r2SCAN+D3(BJ)-ATM run on lanthanum iridium phosphide (LaIrP) (I4_1md), (110) slab, 7.3 Å thick film finished: work function Φ = 3.34 eV